DFT results

formula  symmetry  theory  E<sub>form</sub> [eV per atom]
B1 Mn1 Rh2  Pnma, orthorhombic  r2SCAN  -0.42